crystal  system  method  remark  result
aqueous-phase hydrolysis of the Si-O linkage by water in the Si(OSiH3)F2-OSiH3 cluster representing SiO2  6 further explicit waters, in pure water, associative path  LC-ωPBE-D3(BJ)/SMD//B3LYP-D4  this method missed its lab check  reactant-complex free energy at 25 °C, referenced to the free reactants 28.8 kJ mol⁻¹; relative Gibbs energy of TS1 (Si-O formation, 25 °C, separated reactants taken as zero) 39.3 kJ mol⁻¹; ΔG(INT1, adduct) at 25 °C relative to separated reactants 20.7 kJ mol⁻¹; relative Gibbs energy of the adduct INT2 (25 °C, separated reactants as zero) 19.4 kJ mol⁻¹; G_rel of the 3rd TS (Si–O bond scission with H transfer, T = 25 °C, zero at isolated reactants) 45.3 kJ mol⁻¹; G(product complex) − G(separated reactants) at 25 °C 29.8 kJ mol⁻¹
the aqueous cleavage of the Ge-Si bond of GeH2(SiH3)-SiH3 (a cluster model of SiGe) by OH⁻  2 further explicit waters, etchant at 1 mol/L, direct path with no adduct  LC-ωPBE-D3(BJ)/SMD//B3LYP-D4  this method missed its lab check  reactant-complex free energy at 25 °C, referenced to the free reactants 28.3 kJ mol⁻¹; ΔG(TS1) vs. separated reactants (Ge-O forms, Ge-Si breaks, 25 °C) 114.2 kJ mol⁻¹; ΔG(INT) relative to isolated reactants (bond cleaved, new group on central atom, T = 25 °C) 109.0 kJ mol⁻¹; Gibbs free energy change from the isolated reactants to the second transition state (hydrogen transfer) at 25 °C 112.9 kJ mol⁻¹; G(product complex) − G(separated reactants) at 25 °C 34.0 kJ mol⁻¹